First-principles data

MACE-MPA-0 (machine-learned potential) gives tetragonal ordered LiIn₀.₅Ga₀.₅Te₂ [I4̄] (remark: without LO-TO splitting) a highest phonon wavenumber at q = 0 (without LO–TO splitting) of 340 cm⁻¹.